Calculated properties

orthorhombic NbPt2 [No. 71] by DFT (PBEsol) -> lowest ω_opt(Γ) (< 0 if imaginary) 107.5 cm^-1